{"compound": "bare Cu(111) versus methylated amorphous SiO2 (a model of SiOCH), with 2.8 Si-CH3 and 1.4 OH per nm²", "system": "initial uptake of isopropoxodimethylaluminium with no inhibitor, precursor at 10 Pa", "method": "transition-state theory on rev-vdW-DF2//r2SCAN+rVV10 (no better than guessing on published processes)", "remark": "this method missed its lab check on sticking probabilities; first steps on ideal surfaces, not a film's selectivity; one patch of a glass that a learned potential made; the slab may have a lower form; this approach missed its lab check on selectivity; uptake on Cu(111) may be too high; uptake on SiOCH may be too high", "log10 of the relative uptake rate on Cu(111) versus SiOCH at 150 °C": -0.4}
{"compound": "GaN (wurtzite), Sc content 25% of cation sites", "system": "(0001) epitaxial film, -2% biaxial strain, alloy modeled by one Ga36Sc12N48 SQS", "method": "r2SCAN+rVV10", "remark": "not checked against measurements", "a lattice parameter [Å]": 3.202, "c-axis lattice parameter [Å]": 5.283}
{"compound": "gaseous AgCl(C2H4)", "system": "name: chloro(ethylene)silver", "method": "binary-encounter-Bethe (BEB) theory on Hartree-Fock orbitals with an ωB97M-V threshold", "remark": "not checked against measurements; Hartree-Fock's electronic state may differ from DFT's", "total electron impact ionisation cross-section at 70 eV [Å²]": 13.4, "total electron impact ionisation cross-section at 100 eV [Å²]": 13.1, "total electron impact ionisation cross-section at 200 eV [Å²]": 10.6, "total electron impact ionisation cross-section at 500 eV [Å²]": 6.35, "total electron impact ionisation cross-section at 1000 eV [Å²]": 3.89}
{"compound": "clean TiN(100)", "system": "reaction [C5H9O2]* + Ru(EtCp)2 → EtCp* + [C5H9O2]Ru(EtCp)* (Ru(EtCp)2 = bis(ethylcyclopentadienyl)ruthenium) at a full inhibitor layer of pivalic acid (bound by tBuCOOH → C5H9O2* + ½ H2; 3.9 per nm²), less one molecule per cell,, surface cell area 1.78 nm², p = 10 Pa", "method": "transition-state theory on r2SCAN+rVV10", "remark": "not checked against measurements; a lower path may exist; a structure isn't fully relaxed; from a constrained structure, not a true saddle; its electronic state is in doubt; the final products' energy is unknown; with estimated vibrations", "lg(r_net / s⁻¹) per site, competing pathways excluded, T = 150 °C": -80.1, "lg(r_net / s⁻¹) per site, competing pathways excluded, T = 250 °C": -65.0, "lg(r_net / s⁻¹) per site, competing pathways excluded, T = 350 °C": -54.7}
{"compound": "SiO2/Si(111) interface", "system": "Si dangling bond (backed by three Si, a centre of the Pb family) near the interface, at a depth of 0.9 Å in the Si from interface 2", "method": "TASK", "remark": "one site in one model; one charge is only metastable; the same calculation in HSE06 failed its lab check", "thermodynamic transition level ε(+1/0) relative to the Si valence band maximum [eV]": -0.24}
{"compound": "O vacancy near the interface of Hf0.5Zr0.5O2/SiO2 on the Si(001) substrate", "system": "0.1 Å into the amorphous SiO2 from interface 2, the first interface of SiO2 with Hf0.5Zr0.5O2, total charge +1, reaction: H in the O vacancy → the vacancy + H on a nearby anion", "method": "r2SCAN + transition-state theory with a kT/h prefactor", "remark": "one path at one site in one model; not checked against measurements", "log10 of the ZPE-corrected forward rate constant in s⁻¹ at 125 °C": -13.4, "log10 of the ZPE-corrected forward rate constant in s⁻¹ at 400 °C": -2.4}
{"compound": "In-Ga-Zn oxide (amorphous, 1:3:2 metal atomic ratio)", "system": "O atom (neighbours Ga at 1.85 Å (which has 4 O), In at 2.14 Å (4 O), Zn at 2.14 Å (4 O), Zn at 2.16 Å (5 O); 2.4 Å from the defect) at an O vacancy (charge +2; the missing O was bonded to 1 In, 1 Ga and 2 Zn; nearest metals In at 2.4 Å, Zn at 2.5 Å, Zn at 2.8 Å, Ga at 3.0 Å and Ga at 3.3 Å)", "method": "r²SCAN", "remark": "not checked against measurements; a learned potential made the glass; without the cell's charged background, about 0.2 eV higher per unit of positive charge; with the core hole its sign may differ", "O 1s binding energy shift in the initial-state approximation, relative to the O mean in the pristine film [eV]": 0.61, "initial-state O 1s core-level binding energy shift relative to the same atom in the defect-free structure [eV]": 0.65}
{"compound": "bare TiC(100)", "system": "surface C atom (bonded to 5 Ti; level with the surface's top heavy atom; one of 13 alike)", "method": "r2SCAN on r2SCAN+rVV10 geometries", "ground-state partial charge on C from Bader analysis [e]": -1.70, "atoms-in-molecules (AIM) charge on C with the core vacancy present and its charge counted [e]": -1.71}
{"compound": "beta-Ga2O3", "space_group": "C2/m", "system": "vacancy of O, charge +1, spin 1/2, on the O site with 3 Ga at a mean 1.91 Å, about Cs symmetry, nucleus: O with 3 Ga at 1.83 to 1.96 Å, 3.23 Å from the atom with the most spin, mean of 2 alike", "method": "HSE06", "remark": "this charge is never the stable one", "net p-electron spin within the atom's projector augmented-wave sphere [electrons]": 0.008}
{"compound": "aqueous oxidation of the Si-H bond of Si(NH2)3-H (a cluster model of hydrogen-rich nitride or polysilazane) by HO2⁻", "system": "1 M etchant, +3 explicit H2O, multi-step oxidation", "method": "ωB97M-V/SMD//B3LYP-D4", "remark": "this method missed its lab check; the change with temperature is unreliable; probably too high, as this functional overestimates saddles with a long O-O bond", "maximum Gibbs energy rise from the reactants or any minimum to a later transition state at 80 °C [kJ mol⁻¹]": 80.1, "lg(k/s⁻¹) per bond from Eyring theory at 80 °C and c(etchant) = 1 mol/L": 1.0}
{"compound": "Ge1 Li1 Rh2", "space_group": "Fm-3m", "system": "at the r2SCAN equilibrium geometry", "method": "HSE06", "⟨vF⟩ [×10⁵ m/s]": 10.5}
{"compound": "antiparallel SnSe2 homobilayer with the stacking sequence AbC AcB", "system": "stacking order: bottom → top, anions: uppercase, doping: symmetric dual gate, carrier temperature: 300 K, geometry: fixed", "method": "rev-vdW-DF2", "remark": "not checked against measurements", "fraction of free carriers localised on layer 1 from the bottom at an electron concentration of 0.3×10¹³ cm⁻²": 0.34, "fraction of free carriers localised on layer 2 from the bottom at an electron concentration of 0.3×10¹³ cm⁻²": 0.66, "fraction of free carriers localised on layer 1 from the bottom at an electron concentration of 1×10¹³ cm⁻²": 0.35, "fraction of free carriers localised on layer 2 from the bottom at an electron concentration of 1×10¹³ cm⁻²": 0.65, "fraction of free carriers localised on layer 1 from the bottom at an electron concentration of 3×10¹³ cm⁻²": 0.38, "fraction of free carriers localised on layer 2 from the bottom at an electron concentration of 3×10¹³ cm⁻²": 0.62}
{"compound": "the gas-phase ion-pair formation e⁻ + HfCp2F2 → HfCp2F⁺ + F⁻ + e⁻", "method": "r2SCAN-D4//ωB97X-D3(BJ)", "remark": "not checked against measurements", "0 K thermochemical threshold energy [eV]": 8.88}
{"compound": "the reaction cyclo[C(CH2)CHCHCHCH]* → cyclo[C(CH)CHCHCHCH]* + H* on Ir(211)", "method": "optB88-vdW//rev-vdW-DF2", "remark": "not checked against measurements", "ΔEr (each adsorbed species calculated separately) [eV]": 0.23}
{"compound": "W(110) (clean surface)", "system": "reaction Hf(NMe2)4 → C8H23HfN4* + H* (by C-H scission; Hf(NMe2)4 = tetrakis(dimethylamido)hafnium) at a full inhibitor layer of CF3COOH (bound by CF3COOH → C2OF3* + O* + ½ H2; 3.4 per nm²), less one molecule per cell,, surface cell area 1.48 nm², p = 10 Pa", "method": "transition-state theory on optB88-vdW//r2SCAN+rVV10", "remark": "not checked against measurements; a product has no bond to the surface, and might desorb; assumes that the H is carried off; the adsorbed precursor is ionized, so this holds only at about one per cell; with estimated vibrations", "lg(r_net / s⁻¹) per site, competing pathways excluded, T = 150 °C": 4.1, "lg(r_net / s⁻¹) per site, competing pathways excluded, T = 250 °C": 4.1, "lg(r_net / s⁻¹) per site, competing pathways excluded, T = 350 °C": 4.0}
{"compound": "fluorinated α-Al2O3(1-102), with 8.2 terminal F and 8.2 bridging F per nm²", "system": "recoil ejection of AlF from the surface, kick along the outward normal to the group AlF as a whole with ligands that it shared with its neighbours, which has 5 Al-O and 2 F-Al bonds to the surface and whose Al lies 3.19 Å below the highest atom, 1.22 nm² cell at 0 K", "method": "HSE06 on r2SCAN geometries", "remark": "not checked against measurements", "energy cost of removing a neutral AlF group with both fragment and surface held rigid [eV]": 14.97}
{"compound": "HBr/Rh(111), clean surface", "system": "coverage 1.01 per nm², reacted: split into Br (on Rh) and H (on Rh), 1 Br-H bond opened", "method": "rev-vdW-DF2", "remark": "the same calculation in r2SCAN+rVV10 missed its lab check; other products may be lower", "adsorption energy with surface reaction, referenced to the gas-phase molecule (exothermic negative) [eV]": -2.23}
{"compound": "one Bi atom on free-standing monolayer 1H-WS2 with two neighbouring empty S columns", "system": "where it lands", "method": "r2SCAN+rVV10", "Bader charge on the Bi atom [e]": 0.28, "μ_Bi (Hirshfeld) [μ_B]": 0.30, "net spin moment [μ_B]": 1, "shortest bismuth–tungsten distance [Å]": 2.82}
{"compound": "N interstitial at a (101) twin boundary in C54-phase TiSi2", "system": "solute density 1.24 per nm², axis labels chosen so that a < b < c", "method": "r²SCAN", "remark": "not checked against measurements", "most-stable-site segregation energy, bulk TiSi2 same-site reference, negative when bound [eV]": -0.46}
{"compound": "amorphous MoO3 with 4.1 OH per nm² (a model of molybdenum's native oxide)", "system": "reaction Ru(C6H6)(chd) → Ru(C6H6)* + chd (Ru(C6H6)(chd) = (benzene)(1,3-cyclohexadiene)ruthenium), 1.46 nm² cell", "method": "optB88-vdW//r2SCAN+rVV10", "remark": "r2SCAN+rVV10 missed its lab check on barriers; a lower path may exist; from a constrained structure, not a true saddle; one patch of a glass that a learned potential made", "energy barrier with respect to the adsorbed state [eV]": 1.67, "TS energy relative to separated reactants [eV]": -0.25}
{"compound": "Ba1 F2", "space_group": "Fm-3m", "system": "cleavage along the (111) plane, CaF2 prototype, two F-terminated surfaces, initial interplanar distance 1.79 Å at the cleavage plane", "method": "PBEsol on rescaled r2SCAN geometries", "remark": "not checked against measurements", "Griffith work of fracture after relaxation in a 1×1 in-plane cell (both fracture surfaces together) [J m-2]": 0.612, "sum of the unrelaxed surface energies of the two cleavage faces (γ1 + γ2) [J m-2]": 0.637, "critical stress σc for rigid cleavage, estimated at the r²SCAN peak-stress opening [GPa]": 5.56}
{"compound": "F/NH-terminated β-Si3N4(0001) (6.0 F/nm², 6.0 NH/nm²)", "system": "etch step (*N)2(*NH)SiF + HF(g) → (*N)2SiF2···*NH2 (HF adding across the Si-N back bond (to *NH)), 1.50 nm² supercell", "method": "transition-state theory on HSE06-D3(BJ)//r2SCAN+rVV10 with a ωB97M-V cluster correction", "remark": "r2SCAN+rVV10 missed its lab check on barriers", "log10 of the reaction rate per free site in s⁻¹ from the gas phase at 1 Torr and 25 °C": -16.1, "log10 of the reaction rate per free site in s⁻¹ from the gas phase at 1 Torr and 250 °C": -8.3, "log10 of the reaction rate per free site in s⁻¹ from the gas phase at 1 Torr and 600 °C": -4.0, "decadic logarithm of the barrier-crossing rate constant in s⁻¹ from the adsorbed state at 25 °C": -9.6}
{"compound": "2×1-reconstructed clean Si(001)", "system": "reaction GeH4(g) → GeH3* + H* (dissociative adsorption) at neighbouring atoms of two dimers in one row (bare Si and bare Si), surface cell area 2.36 nm²", "method": "transition-state theory on RPBE//r2SCAN+rVV10", "remark": "r2SCAN+rVV10 missed its lab check on barriers", "log10 of the reaction rate per free site in s⁻¹ from the gas at 1 Torr and 400 °C": 0.2, "log10 of the reaction rate per free site in s⁻¹ from the gas at 1 Torr and 600 °C": 0.9, "log10 of the reaction rate per free site in s⁻¹ from the gas at 1 Torr and 800 °C": 1.4, "log10 of the reaction rate per free site in s⁻¹ from the gas at 1 Torr and 1000 °C": 1.7}
{"compound": "reaction PtOF(g) → PtO(g) + F(g)", "method": "B2GP-PLYP-D3(BJ)//ωB97X-D3(BJ)", "remark": "not checked against measurements; a ground state's spin is unsure", "bond cleavage energy at 0 K [eV]": 3.68}